Computed values

DFT (r2SCAN) predicts that a substitutional scandium impurity at the yttrium site (Sc(Y)) in YAl3N4 (Cm, monoclinic) (alloy with an ordered atomic arrangement) (remark: this charge state isn't settled) has a nearest-neighbour Sc–N distance, charge state +1 of 2.01 Å and a Sc dopant offset from the lattice site at q = +1 of 0.04 Å.

DFT (r2SCAN) gives a substitutional scandium impurity at the tantalum site (Sc(Ta)) in orthorhombic tantalum(V) nitride (4c Wyckoff site, 6 N neighbors, mean distance 2.08 Å) a nearest-neighbour Sc–N distance, charge state +3 of 2.09 Å, a Sc dopant offset from the lattice site at q = +3 of 0.28 Å, a nearest-neighbour Sc–N distance, charge state +2 of 2.12 Å and a Sc dopant offset from the lattice site at q = +2 of 0.15 Å.